## bare Ir(111) surface, surface Ir atom (bonded to 9 Ir, and to Ti of the adsorbate; 0.1 Å above the adsorbate-free surface's top heavy atom) beside the adsorbed product of the step Ti(NMe2)4 → Ti(NMe2)3* + NMe2*, areal coverage of 0.98 per square nanometer
r²SCAN ΔSCF on r²SCAN+rVV10 geometries results
remark: its lab check passed, but had no case like this; the product may have lower forms
Ir 4f7/2 binding energy (referenced to the Fermi level, calibrated to one measured line): 60.41 eV
Ir 4f7/2 binding energy shift relative to the substrate peak: -0.40 eV
Ir 4f7/2 XPS shift due to initial-state effects, measured from the substrate's own peak: -0.53 eV
final-state (screening) contribution to the Ir 4f7/2 binding energy shift from the substrate line: 0.13 eV